First-principles data

Calculations on Cs2VCl5Br in I4mm with DFT-PBEsol yield a net spin moment of 0.11 μB/atom.